At the DFT (PBEsol) level, orthorhombic lanthanum cobaltite(100) in Pnma (8.0 Å thick) shows an electronic DOS in a window of about ±0.2 eV centered on the Fermi energy of 0.720 states/eV per atom, a spin polarization around the Fermi energy of -71.95 % and a highest spin moment of any atom of 1.614 μB.
At the AM05 level, trigonal Mg2Pd3Sn in P-3m1 shows an electronic DOS in a window of about ±0.2 eV centered on the Fermi energy of 0.344 states/eV per atom.
According to HISS, tetragonal YFe2BSi(100) in I4mm (5.6 Å thick) has an electronic DOS in a window of about ±0.2 eV centered on the Fermi energy of 0.234 states/eV per atom and a highest spin moment of any atom of 2.899 μB.
According to DFT-LDA, tetragonal Ni5CuAl4(110) in P4/mmm (8.1 Å thick) (remark: doubtful) has an electronic DOS in a window of about ±0.2 eV centered on the Fermi energy of 0.533 states/eV per atom.
At the HISS level, hexagonal Mn5Rh(10-10) in P-62m (11.3 Å thick) shows an electronic DOS in a window of about ±0.2 eV centered on the Fermi energy of 0.588 states/eV per atom.
At the BEEF-vdW level, monoclinic Ta3Mo(010) in P2_1/m (6.9 Å thick) shows an electronic DOS in a window of about ±0.2 eV centered on the Fermi energy of 1.043 states/eV per atom.
According to r²SCAN+D3(BJ)+SOC, cubic MgZrPtPd in F-43m has an electronic DOS in a window of about ±0.2 eV centered on the Fermi energy of 0.572 states/eV per atom and a mean Fermi velocity ⟨v_F⟩ of 5.383 10⁵ m/s.
At the DFT (PBEsol) level, monoclinic RhIr2Te6(110) in C2/m (7.9 Å thick) shows an electronic DOS in a window of about ±0.2 eV centered on the Fermi energy of 0.657 states/eV per atom.
According to r²SCAN+SOC, the (100) surface of Mg6RhAg in I4/mmm (4.6 Å film) has an electronic DOS in a window of about ±0.2 eV centered on the Fermi energy of 0.656 states/eV per atom.
At the DFT (PBEsol) level, tetragonal Ti4VGa5 in P4/mmm shows an electronic DOS in a window of about ±0.2 eV centered on the Fermi energy of 0.669 states/eV per atom, a G_H of 76.77 GPa, a polycrystalline Young's modulus (Hill) of 193.9 GPa, a second-order elastic constant C11 of 232.1 GPa, a second-order elastic constant C12 of 70.16 GPa and a second-order elastic constant C13 of 103.4 GPa.
According to DFT (PBEsol), hexagonal Rb2KAs in P6_3/mmc has an electronic DOS in a window of about ±0.2 eV centered on the Fermi energy of 0.583 states/eV per atom, a G_H of 6.57 GPa, a polycrystalline Young's modulus (Hill) of 16.88 GPa, a second-order elastic constant C11 of 23.08 GPa, a second-order elastic constant C12 of 10.81 GPa and a second-order elastic constant C13 of 5.71 GPa.
At the DFT (r2SCAN) level, monoclinic Cu2InSe2S(010) in Cc (5.9 Å thick) shows an electronic DOS in a window of about ±0.2 eV centered on the Fermi energy of 0.836 states/eV per atom.
At the DFT (r2SCAN) level, cubic RhZnSb(110) in F-43m (12.8 Å thick) shows an electronic DOS in a window of about ±0.2 eV centered on the Fermi energy of 0.505 states/eV per atom.
At the optB86b-vdW level, hexagonal ScZnIn(11-20) in P6_3mc (8.9 Å thick) shows an electronic DOS in a window of about ±0.2 eV centered on the Fermi energy of 0.797 states/eV per atom.
According to DFT (r2SCAN), a (110) film of CuAu5Sn4 (around 12 angstroms thick, outermost tin swapped out for silver) has an electronic DOS in a window of about ±0.2 eV centered on the Fermi energy of 0.393 states/eV per atom.
According to rVV10, a sheet of monoclinic TiSnSe2Te2 in P2/m (layer count 2) has an electronic DOS in a window of about ±0.2 eV centered on the Fermi energy of 0.556 states/eV per atom.
At the DFT-LDA level, the (0001) surface of Zn2Al3 in P-3m1 (11.5 Å film) shows an electronic DOS in a window of about ±0.2 eV centered on the Fermi energy of 0.457 states/eV per atom.
At the DFT (PBEsol) level, monoclinic Hf2Ti4In3(100) in C2/m (20.7 Å thick) shows an electronic DOS in a window of about ±0.2 eV centered on the Fermi energy of 1.002 states/eV per atom.
At the HSE12s level, hexagonal RuIr(11-20) in P-6m2 (5.4 Å thick) shows an electronic DOS in a window of about ±0.2 eV centered on the Fermi energy of 0.934 states/eV per atom.
According to hybrid DFT (HSE06), YCuSi3 in P2/m has an electronic DOS in a window of about ±0.2 eV centered on the Fermi energy of 0.137 states/eV per atom.
At the hybrid DFT (HSE06) level, marcasite-type cobalt diselenide(010) (14.3 Å thick) shows an electronic DOS in a window of about ±0.2 eV centered on the Fermi energy of 0.305 states/eV per atom.
According to hybrid DFT (HSE06), tetragonal Mg3Au4Zn(110) in P4/mmm (11.5 Å thick) (remark: doubtful) has an electronic DOS in a window of about ±0.2 eV centered on the Fermi energy of 0.312 states/eV per atom.
According to DFT (PBEsol), the (110) surface of TiCrIrZn in F-43m (6.4 Å film) has an electronic DOS in a window of about ±0.2 eV centered on the Fermi energy of 0.798 states/eV per atom, a spin polarization around the Fermi energy of -8.84 % and a highest spin moment of any atom of 3.249 μB.
At the DFT (r2SCAN) level, rhombohedral Ca2RhAl in R3m shows an electronic DOS in a window of about ±0.2 eV centered on the Fermi energy of 0.634 states/eV per atom.
According to r²SCAN+rVV10, the (100) surface of WCo2Ni in I4/mmm (7.2 Å film) has an electronic DOS in a window of about ±0.2 eV centered on the Fermi energy of 1.368 states/eV per atom.
According to DFT-LDA, tetragonal ZrCo4Ge6(001) in I-42m (12.8 Å thick) has an electronic DOS in a window of about ±0.2 eV centered on the Fermi energy of 0.464 states/eV per atom.
At the GAM level, hexagonal ZrOsAs in P-62m shows an electronic DOS in a window of about ±0.2 eV centered on the Fermi energy of 0.613 states/eV per atom.
According to DFT (PBEsol), the (001) surface of PdAgF4 in P21/c (8.4 Å film) (remark: doubtful: a missing or small moment may come from starting with too little spin, or none) has an electronic DOS in a window of about ±0.2 eV centered on the Fermi energy of 0.886 states/eV per atom.
According to N12, tetragonal Ti6CoCu(100) in I4/mmm (6.3 Å thick) has an electronic DOS in a window of about ±0.2 eV centered on the Fermi energy of 1.506 states/eV per atom.
According to r²SCAN+rVV10, Y5AsSb4 in I4/mmm has an electronic DOS in a window of about ±0.2 eV centered on the Fermi energy of 0.095 states/eV per atom.
At the hybrid DFT (HSE06) level, tetragonal Ti3WRu2 in P4/mmm shows an electronic DOS in a window of about ±0.2 eV centered on the Fermi energy of 0.465 states/eV per atom.
At the vdW-DF3-opt2 level, tetragonal MgTaGe(001) in P4/nmm (14.0 Å thick) shows an electronic DOS in a window of about ±0.2 eV centered on the Fermi energy of 0.599 states/eV per atom.